Compound	Space group	Theory	Remark	Result
Tl8B2Se6BrCl	Cm	r2SCAN meta-GGA	-	ρ_calc 6.83 g/cc; decomposition energy (negative if stable) 30 meV per atom; cohesive energy Ec 3.12 eV per atom
K2PtTe2	Immm	r²SCAN+rVV10	-	minimum optical phonon frequency at q = 0 48 cm⁻¹; max. Gamma-point phonon frequency (incl. LO/TO splitting) 187 cm⁻¹
RbBi2F7	Pmmn	r2SCAN meta-GGA	-	electronic part of the relative permittivity (εel) 2.65; minimum optical phonon frequency at q = 0 17 cm⁻¹; max. Gamma-point phonon frequency (incl. LO/TO splitting) 476 cm⁻¹; lowest IR-active phonon frequency 59 cm⁻¹; birefringence Δn at zero frequency 2.83
LiTcO4 (lithium pertechnetate)	Fd-3m	DFT (PBEsol)	-	electronic part of the relative permittivity (εel) 3.00; minimum optical phonon frequency at q = 0 87 cm⁻¹; max. Gamma-point phonon frequency (incl. LO/TO splitting) 979 cm⁻¹; width of the range with a negative dielectric constant within the 770–1250 cm⁻¹ window 57 cm⁻¹
TlCdBO3	P213	a calculation of effective masses (r²SCAN on HSE06's structure, without spin-orbit coupling)	-	average effective mass of holes 3.80 m_0; DOS effective mass of electrons mde 10.08 m_0; minimum directional electron effective mass 2.19 m_0; maximum directional electron effective mass 2.19 m_0; vertical energy gap from the conduction band edge to the next band up 0.00 eV; m*_DOS,h 13.36 m_0
NaGaS2	I4/mcm	r2SCAN meta-GGA	without LO-TO splitting	highest optical phonon frequency at Γ 397 cm⁻¹
NaInHfBr6	R3	r²SCAN+rVV10	-	magnetization M 0.00 μ_B/atom
GeC4	I41/a	r2SCAN meta-GGA	-	electronic part of the relative permittivity (εel) 7.27; minimum optical phonon frequency at q = 0 287 cm⁻¹; max. Gamma-point phonon frequency (incl. LO/TO splitting) 1103 cm⁻¹; 1/ε∞ − 1/ε_0 0.0176
Na5Ir2(HF2)F10	P-1	r2SCAN meta-GGA	-	theoretical VBM–CBM gap 1.99 eV
BaPbSn	P-3m1	HSE06 with spin-orbit coupling	-	Weyl node separation (nodes closest to EF, HSE06) 0.00 Å⁻¹; log10 of the conduction electron concentration in cm⁻³ at room temperature (HSE06) 17.7
TlReO4 (thallium perrhenate)	P-4	r2SCAN meta-GGA	-	theoretical lowest direct bandgap 3.49 eV
Na3Mg2CdBi3	Cc	r²SCAN+rVV10	-	ΔEf -0.42 eV per atom
Zr2RhIrBi2	P-4m2	r²SCAN+D4, averaged at 300 K	-	average effective mass of holes 0.56 m_0
NaHfF5	C2/c	HSE06 hybrid DFT	-	theoretical VBM–CBM gap 9.07 eV
cubic perovskite rubidium calcium hydride	-	G₀W₀@r²SCAN (with r²SCAN's spin-orbit coupling added)	-	theoretical G0W0+SOC direct band gap 6.21 eV; theoretical difference between the direct and fundamental band gaps (G0W0+SOC) 0.00 eV
K2HfS2F2	C2/m	HSE06 hybrid DFT	-	theoretical lowest direct bandgap 2.98 eV